With r2SCAN with HSE06 band edges, we obtain for interstitial S in CaB4S7 in Pmn2_1, No. 31 an ε(2+/1+) − Ev of 0.67 eV, an Ec − ε(2+/1+) of 3.10 eV, an ε(1+/0) − Ev of 1.18 eV, an Ec − ε(1+/0) of 2.60 eV, an ε(0/2−) − Ev of 3.60 eV and an Ec − ε(0/2−) of 0.17 eV.
Calculations on Rb2Sb2Se3S in P1, No. 1 with r2SCAN+rVV10 yield a volume of 34.4 A^3/atom.
Calculations on a Cd4TeSeS2(110) slab in I-42m, No. 121 (Cd-terminated, with 2 S beneath, from the bulk band edges) with HSE06 yield a conduction band minimum below the vacuum level of 4.47 eV.
Calculations on a Mn2VAl(111) slab in Fm-3m, No. 225 (Mn-terminated, with Al beneath) with r2SCAN yield an E_vac − EF of 3.42 eV.
Calculations on a Ca2V3O8(31-1) slab in C2/m, No. 12 (terminated by 2 O, with VO beneath, from the bulk band edges) with HSE06 yield a conduction band minimum below the vacuum level of 3.70 eV.
Calculations on Zn diffusing interstitially in ordered zincblende Si0.5Ge0.5 (net charge 0) with HSE06 yield a 3D migration barrier of 1.10 eV.
Calculations on Magnéli phase V5O9 with r2SCAN yield a saturation magnetisation μ_0M_s of 0.58 T and an electron spin polarisation at εF of 100 %.
With r2SCAN, we obtain for a dolomite CaMg(CO3)2(01-12) slab (C-terminated, with O beneath) a surface formation energy of 0.75 J/m².
With r2SCAN with HSE06 band edges, we obtain for a Bi monovacancy in half-Heusler ScNiBi (defect formation energy minimized over growth conditions) an E_f(q = +1, EF = E_VBM) of 3.63 eV, an E_f(q = 0, EF = E_VBM) of 3.61 eV and an E_f(q = -1, EF = E_VBM) of 3.71 eV.
Calculations on Ni at the Lu position in NaLuS2 in R-3m, No. 166 with r2SCAN with HSE06 band edges yield a ZPL energy for electron capture by the 0 charge state of 2.33 eV, a Franck–Condon relaxation energy on electron trapping by the 0 charge state of 0.76 eV, a ⟨ħω⟩ (e⁻ capture, initial q = 0) of 28 meV, a Huang–Rhys factor (lower bound) for electron capture in the 0 charge state of 26.8, a classical barrier for electron capture by multiphonon emission at a center of charge 0 of 0.82 eV and an emission maximum assuming radiative electron capture by a center of charge 0 of 1.57 eV.
With r2SCAN+rVV10, we obtain for a neutral Se monovacancy in 3R-MoSe2 in R3m, No. 160 (Wyckoff position 3a at (0, 0, 0.25), Se-rich limit) an E_form of 3.01 eV.
Calculations on a statistically disordered mixed crystal of CaxSr1−xNi4O8 (x = 0.6) in R-3m, No. 166 with r2SCAN+U yield a volume of 12.3 A^3/atom.
Calculations on a Rb3YF6(110) slab in Fm-3m, No. 225 (terminated by 2 F, with Rb3YF2 beneath, from the bulk band edges) with HSE06 yield a conduction band minimum below the vacuum level of 0.99 eV.
Calculations on La at the Ba position in BaCu2GeSe4 in P3_121, No. 152 with HSE06 yield an ε(1+/0) − Ev of 1.66 eV and an Ec − ε(1+/0) of 0.01 eV.
With r2SCAN+rVV10, we obtain for VSe5 in Cmcm a magnetic moment of 0.00 Bohr magnetons per atom.
With r2SCAN+rVV10, we obtain for the (001) surface of AgC2N3 in Pnma (ending in N over CN and AgC, from the bulk band edges) a valence band maximum below the vacuum level of 6.53 eV.
With r2SCAN+rVV10 with HSE06 band edges, we obtain for a Li monovacancy in C20H44Li2N4 in P-1, No. 2 (in equilibrium with the host's decomposition products) an E_f(q = 0, EF = E_VBM) of 1.11 eV and an E_f(q = -1, EF = E_VBM) of 2.74 eV.
Calculations on a Ti3Fe2Ga3(11-20) slab in P-62m, No. 189 (terminated by 2 Ti, with Ga beneath) with r2SCAN yield an E_vac − EF of 3.77 eV.
Calculations on B on Ga's site next to Si on Ga's site in zinc-blende GaAs in F-43m with r2SCAN yield a lowest energy found relative to the nearest-neighbour configuration for defects 5.67 Å apart in charge state +1 of -0.06 eV.
With r2SCAN+rVV10 with HSE06 band edges, we obtain for N at the O position in C7H7LiO4 in P2_1/c, No. 14 (4e site (0.24, 0.05, 0.25)) a full width at half maximum of the emission band at 300 K for hole capture at charge -1 of 0.67 eV.
With HSE06, we obtain for Al at the Hf position in HfO2 in Pca2_1, No. 29 (remark: the host may rearrange around Al_Hf(+1)) an ε(1+/0) − Ev of 0.48 eV and an Ec − ε(1+/0) of 5.61 eV.
With r2SCAN+rVV10 with HSE06 band edges, we obtain for F at the Br position in Ta3SBr7 in Cm, No. 8 (site multiplicity 4, Wyckoff letter b, coordinates 0.18, 0.25, 0.27) a free-to-bound emission linewidth at 300 K (electron capture in charge state +1) of 0.28 eV.
Calculations on an AgPS(100) slab in Pnma, No. 62 (S-terminated, with Ag beneath, from the bulk band edges) with HSE06 yield a conduction band minimum below the vacuum level of 4.07 eV.
With r2SCAN, we obtain for the (001) surface of HfCuSi2 in P4/nmm (ending in 2 Cu over Si) an E_vac − EF of 4.67 eV.